Calculated properties

Y3PtAl3Si2 (space group P-62m, #189), neutral Y_Al, pure-element reservoirs, 27-atom supercell by PET-MAD-S 1.6 (machine-learned potential) → defect formation enthalpy ΔHf 1.2 eV
fcc nickel, neutral B_i, pure-element reservoirs, 27-atom supercell by r²SCAN → defect formation enthalpy ΔHf 0.7 eV
Ta2Nb4As3P3 (space group Imm2, #44), neutral Vac_As (site 1 of 3), pure-element reservoirs, 48-atom supercell by PBEsol → defect formation enthalpy ΔHf 4.1 eV
Mg2CuAs2O8 (space group P-1), neutral He interstitial, 26-atom cell, from the pure elements by HSE06 → defect formation enthalpy ΔHf 0.7 eV
C15 HfMo2, neutral H_i, Hf-rich case, periodic cell with 24 atoms by r²SCAN → defect formation enthalpy ΔHf -0.2 eV
CoSi4 (space group P3121, #152), neutral Vac_Si (site 3 of 3), Si-rich case, periodic cell with 30 atoms by HSE06 (remark: doubtful: it includes the strain energy of another functional's geometry) → defect formation enthalpy ΔHf 1.7 eV
Ge2TeS2 (space group Cc, #9), neutral Vac_Te, pure-element reservoirs, 30-atom supercell by PET-OMAD-S (machine-learned potential) → defect formation enthalpy ΔHf 0.7 eV
La2YO3 (space group P-3m1), neutral Y-on-La antisite, 24-atom cell, from the pure elements by r²SCAN → defect formation enthalpy ΔHf 0.3 eV
POF (space group P21, #4), neutral Vac_F, pure-element reservoirs, 36-atom supercell by LDA (remark: doubtful: it includes the strain energy of another functional's geometry) → defect formation enthalpy ΔHf 4.8 eV
Sr3HfAl2O9 (space group P-3m1, #164), neutral Vac_Sr (site 2 of 2), pure-element reservoirs, 45-atom supercell by SevenNet-l3i5 (machine-learned potential) → defect formation enthalpy ΔHf 8.4 eV
TlPdF3 (space group Pm-3m, #221), neutral F_i, pure-element reservoirs, 40-atom supercell by OFR2 (remark: doubtful: it includes the strain energy of another functional's geometry) → defect formation enthalpy ΔHf -0.8 eV
AuAg5Te8 (space group I-4, #82), neutral Au_i, pure-element reservoirs, 28-atom supercell by LDA (remark: doubtful: it includes the strain energy of another functional's geometry) → defect formation enthalpy ΔHf 0.4 eV
Ga3Al4As7 (space group Cm), neutral As vacancy (site 6 of 7), 28-atom cell, from the pure elements by PBEsol → defect formation enthalpy ΔHf 3.5 eV
TaNb3AsP3 (space group Cm, #8), neutral As_P (site 6 of 6), pure-element reservoirs, 32-atom supercell by HSE06 (remark: doubtful: it includes the strain energy of another functional's geometry) → defect formation enthalpy ΔHf 0.7 eV
Sn3Ge4 (space group P-1), neutral Sn interstitial, 28-atom cell, Ge-rich by LDA (remark: doubtful: it includes the strain energy of another functional's geometry) → defect formation enthalpy ΔHf 2.1 eV
ZrCo4Au (space group F-43m, #216), neutral Vac_Au, pure-element reservoirs, 24-atom supercell by PET-OMat-S (machine-learned potential) → defect formation enthalpy ΔHf 2.3 eV